DFT results

With transition-state theory on r2SCAN+rVV10, we obtain for the reaction [C4H9S]* + MoO2Br2 → Br* + [C4H9S]MoO2Br* at a full inhibitor layer of butanethiol (bound by BuSH → C4H9S* + ½ H2; 6.1 per nm²), less one molecule per cell, on bare W(110) (1.48 nm² cell, gas at 10 Pa) (remark: not checked against measurements; from a constrained structure, not a true saddle; the adsorbed precursor is ionized, so this holds only at about one per cell; the reference layer relaxed to a lower form; the top may be a constrained point on the way into the layer; with estimated vibrations) a k<sub>B</sub> T² d ln k/dT for the reaction from the adsorbed state at 400 °C of 0.58 eV, a log10 of the frequency factor for reaction of the adsorbed molecule in s⁻¹ at 400 °C of 12.2 and a common logarithm of the forward reaction rate coefficient (per second, from the adsorbed state) at 400 °C of 7.8. Calculations on the reaction O-H* + HfCl4 → O-HfCl3* + HCl at a full inhibitor layer of 3-hexyne (bound by hexyne + H* → C6H11*; 3.1 per nm²) on O-covered TiN(111) (1 ML O in the sites the next N layer would occupy), 1/3 of the O carrying H (surface cell area 1.62 nm², p = 10 Pa) with transition-state theory on r2SCAN+rVV10 (remark: not checked against measurements; from a constrained structure, not a true saddle; the true top may be higher; with estimated vibrations) yield a k<sub>B</sub> T² d ln k/dT for the reaction from the adsorbed state at 250 °C of 1.37 eV, a log10 of the frequency factor for reaction of the adsorbed molecule in s⁻¹ at 250 °C of 10.9, a common logarithm of the forward reaction rate coefficient (per second, from the adsorbed state) at 250 °C of -2.3 and a log10 of the reactive sticking probability at 250 °C of -15.7. Calculations on the reaction O-H* + HfCl4 → O-HfCl3* + HCl at a full inhibitor layer of phenylphosphonic acid (bound by PhPO3H2 + OH* → PC6H5O3* + H* + H2O; 3.3 per nm²) on a-HfO<sub>2</sub> (6.7 OH/nm²) (surface cell area 1.19 nm², p = 10 Pa) with transition-state theory on HSE06-D3(BJ)//r2SCAN+rVV10 (remark: not checked against measurements; an unconfirmed saddle; one patch of a glass that a learned potential made; with estimated vibrations) yield a k<sub>B</sub> T² d ln k/dT for the reaction from the adsorbed state at 250 °C of 1.06 eV, a common logarithm of the forward reaction rate coefficient (per second, from the adsorbed state) at 250 °C of 2.9, a log10 of the backward rate constant (s⁻¹) at 250 °C of 4.8 and a log10 of the reactive sticking probability at 250 °C of -4.1. With transition-state theory on optB88-vdW//r2SCAN+rVV10, we obtain for the reaction HfCp2Me2 → C12H15Hf* + H* (by C-H scission; HfCp2Me2 = bis(cyclopentadienyl)dimethylhafnium) at a full inhibitor layer of acetylacetone (enol) (bound by Hacac → C5H7O2* + ½ H2; 2.5 per nm²), less one molecule per cell, on clean Ru(0001) surface (surface cell area 1.57 nm², p = 10 Pa) (remark: not checked against measurements; with estimated vibrations) a k<sub>B</sub> T² d ln k/dT for the reaction from the adsorbed state at 250 °C of 1.00 eV, a common logarithm of the forward reaction rate coefficient (per second, from the adsorbed state) at 250 °C of 3.5, a log10 of the backward rate constant (s⁻¹) at 250 °C of 5.5 and a log10 of the reactive sticking probability at 250 °C of -4.1. Calculations on the reaction MoOCl4 → MoOCl4(Cl)* (in which the surface's Si-Cl bond parts, with what it took from the surface in brackets) on (101) surface of α-cristobalite SiO<sub>2</sub> with an areal chlorine density of 4.9 nm⁻² (surface cell area 1.63 nm², p = 10 Pa) with transition-state theory on r2SCAN+rVV10 (remark: this method missed its lab check on sticking probabilities) yield a k<sub>B</sub> T² d ln k/dT for the reaction from the adsorbed state at 250 °C of 1.39 eV, a log10 of the frequency factor for reaction of the adsorbed molecule in s⁻¹ at 250 °C of 11.4, a common logarithm of the forward reaction rate coefficient (per second, from the adsorbed state) at 250 °C of -2.0, a log10 of the backward rate constant (s⁻¹) at 250 °C of 1.6 and a log10(r<sub>fwd</sub> / s⁻¹) per site at 250 °C, reverse reaction neglected of -11.1. With transition-state theory on optB88-vdW//r2SCAN+rVV10, we obtain for the reaction Mo(cht)(CO)3 → C10H7MoO3* + H* (by C-H scission, and then H2O leaves to the gas, taking the surface's OH with it; Mo(cht)(CO)3 = tricarbonyl(cycloheptatriene)molybdenum) on native oxide of Co metal (wurtzite CoO(0001) model, 5.7 bridging OH groups per nm²) (surface cell area 1.40 nm², p = 10 Pa) (remark: r2SCAN+rVV10 missed its lab check on sticking probabilities; a lower path may exist; includes a rearrangement of the surface; the adsorbed molecule has a nearly broken bond; this method nearly closes the oxide's gap) a k<sub>B</sub> T² d ln k/dT for the reaction from the adsorbed state at 250 °C of 1.50 eV and a common logarithm of the forward reaction rate coefficient (per second, from the adsorbed state) at 250 °C of -2.1. With transition-state theory on r2SCAN+rVV10, we obtain for the reaction [C4H9S]* + HfCl4 → Cl* + [C4H9S]HfCl3 at a full inhibitor layer of butanethiol (bound by BuSH → C4H9S* + H*; 3.6 per nm²), less one molecule per cell, on clean CoSi<sub>2</sub>(111) surface with Si-Co-Si trilayer termination (surface cell area 1.10 nm², p = 10 Pa) (remark: not checked against measurements; with estimated vibrations) a k<sub>B</sub> T² d ln k/dT for the reaction from the adsorbed state at 250 °C of 0.36 eV, a log10 of the frequency factor for reaction of the adsorbed molecule in s⁻¹ at 250 °C of 12.6, a common logarithm of the forward reaction rate coefficient (per second, from the adsorbed state) at 250 °C of 9.2, a log10 of the backward rate constant (s⁻¹) at 250 °C of 11.7, an Arrhenius activation energy for product desorption into the gas phase at 250 °C of 1.54 eV and a log₁₀ of the Arrhenius prefactor for desorption of the gaseous reaction product, in s⁻¹, at 250 °C of 19.0. Calculations on the reaction [C8H17O3P]H* + HfCp(NMe2)3 → [C8H17O3P]Hf(C5H5)(NMe2)2* + HNMe2 (HfCp(NMe2)3 = (cyclopentadienyl)tris(dimethylamido)hafnium) at a full inhibitor layer of octylphosphonic acid (bound by OctPO3H2 + NH2* → PC8H18O3* + NH3; 4.3 per nm²) on amorphous Si<sub>3</sub>N<sub>4</sub>, surface groups: 4.3 NH<sub>2</sub>/nm² + 4.3 NH/nm² (surface cell area 1.16 nm², p = 10 Pa) with transition-state theory on ωB97M-V//r2SCAN+rVV10 (remark: not checked against measurements; from a constrained structure, not a true saddle; its edge-sharing tetrahedra may be unusually reactive; one patch of a glass that a learned potential made; the slab has a lower form; with estimated vibrations) yield a k<sub>B</sub> T² d ln k/dT for the reaction from the adsorbed state at 250 °C of 5.05 eV, a common logarithm of the forward reaction rate coefficient (per second, from the adsorbed state) at 250 °C of -37.7 and a log10 of the reactive sticking probability at 250 °C of -51.0. Calculations on the reaction Ge-H* + SiH3Cl → Ge-Cl* + SiH4 on H-terminated Si<sub>0.5</sub>Ge<sub>0.5</sub>(100)-(2×1) (one H per dimer atom) (surface cell area 1.22 nm², p = 10 Pa) with transition-state theory on HSE06-D3(BJ)//r2SCAN+rVV10 (remark: r2SCAN+rVV10 missed its lab check on sticking probabilities; one random arrangement of the alloy) yield a k<sub>B</sub> T² d ln k/dT for the reaction from the adsorbed state at 250 °C of 1.59 eV, a common logarithm of the forward reaction rate coefficient (per second, from the adsorbed state) at 250 °C of -3.0, a log10 of the backward rate constant (s⁻¹) at 250 °C of -1.9 and a log10 of the reactive sticking probability at 250 °C of -15.3. Calculations on the reaction Si(OH)(OtBu)3 → C12H27O4Si* + H* (by O-H scission; Si(OH)(OtBu)3 = tris(tert-butoxy)(hydroxy)silane) on bare Cu(111) (1.48 nm² cell, gas at 10 Pa) with transition-state theory on r2SCAN+rVV10 (remark: this method missed its lab check on sticking probabilities) yield a k<sub>B</sub> T² d ln k/dT for the reaction from the adsorbed state at 250 °C of 0.71 eV, a log10 of the frequency factor for reaction of the adsorbed molecule in s⁻¹ at 250 °C of 12.7, a common logarithm of the forward reaction rate coefficient (per second, from the adsorbed state) at 250 °C of 5.9, a log10 of the backward rate constant (s⁻¹) at 250 °C of -0.1 and a log10 of the reactive sticking probability at 250 °C of -0.5. Calculations on the reaction CHO2* + H2 → HCOOH + H* at a full inhibitor layer of HCOOH (bound by HCOOH → CHO2* + ½ H2; 7.2 per nm²) on bare Mo(110) (1.54 nm² cell, gas at 10 Pa) with transition-state theory on optB88-vdW//r2SCAN+rVV10 (remark: r2SCAN+rVV10 missed its lab check on layers' densities and losses; a lower path may exist; the saddle may be that of another motion) yield a k<sub>B</sub> T² d ln k/dT for the reaction from the adsorbed state at 250 °C of 1.61 eV, a common logarithm of the forward reaction rate coefficient (per second, from the adsorbed state) at 250 °C of -4.2, a log10 of the backward rate constant (s⁻¹) at 250 °C of 5.3 and a log10 of the reactive sticking probability at 250 °C of -17.0. With transition-state theory on HSE06-D3(BJ)//r2SCAN+rVV10, we obtain for the reaction Ru(tmm)(CO)3 → RuC7H6O3* (in which the surface's O-H bond parts; Ru(tmm)(CO)3 = tricarbonyl(trimethylenemethane)ruthenium) at a full inhibitor layer of aniline (bound by aniline + OH* → C6H6N* + H2O; 3.3 per nm²) on hydroxylated hexagonal La<sub>2</sub>O<sub>3</sub>(0001) slab with a surface OH concentration of 10.0 nm⁻² (surface cell area 1.20 nm², p = 10 Pa) (remark: not checked against measurements; the inhibitors move aside, over an unknown barrier; the slab has a lower form; the surface has many forms, and lower ones may exist; with estimated vibrations) a k<sub>B</sub> T² d ln k/dT for the reaction from the adsorbed state at 250 °C of 1.90 eV, a common logarithm of the forward reaction rate coefficient (per second, from the adsorbed state) at 250 °C of -6.0 and a log10 of the reactive sticking probability at 250 °C of -17.6.